Relaxed structures from a DFT study of the gas-phase ligand exchange Ru(CH2CHCH2)2(cod) + Si2H6 → RuH(CH2CHCH2)(cod) + CH2CHCH2SiH2SiH3; cod: 1,5-cyclooctadiene

They can include metastable forms and fragments. Learned potentials proposed many of the starting structures.

The products' complex (14 C, 28 H, 1 Ru and 2 Si atoms, singlet), relaxed in ωB97X-D3(BJ):
45
pbc="F F F"
Ru 0.017 0.791 -0.405
C -0.324 -0.615 3.013
H 0.162 -1.573 2.762
H 0.475 0.109 3.245
C -1.257 -0.779 4.172
H -1.616 0.15 4.635
C -1.723 -1.944 4.632
H -1.401 -2.898 4.198
H -2.444 -1.988 5.454
C 0.591 2.326 1.045
H 0.312 2.24 2.1
H 1.648 2.558 0.886
C -0.398 2.837 0.16
H -1.417 2.956 0.539
C -0.174 2.889 -1.231
H -1.024 3.124 -1.878
H 0.798 3.199 -1.617
C -0.386 -1.016 -1.562
H -1.387 -1.376 -1.308
C -0.325 0.068 -2.452
H -1.282 0.472 -2.793
C 0.85 0.281 -3.402
H 1.222 -0.705 -3.725
H 0.479 0.768 -4.316
C 1.999 1.123 -2.824
H 1.858 2.174 -3.117
H 2.963 0.816 -3.27
C 2.111 1.072 -1.314
H 2.521 1.972 -0.849
C 2.15 -0.097 -0.577
H 2.558 -0.036 0.435
C 2.112 -1.476 -1.22
H 2.611 -1.415 -2.2
H 2.723 -2.163 -0.615
C 0.698 -2.06 -1.376
H 0.444 -2.633 -0.47
H 0.674 -2.783 -2.212
Si -2.8 -1.682 1.005
H -3.545 -1.399 -0.258
H -2.102 -2.989 0.816
H -3.809 -1.865 2.082
Si -1.26 0.007 1.468
H -2.038 1.17 2.002
H -1.581 0.793 -0.311
H 0.317 -0.405 0.653
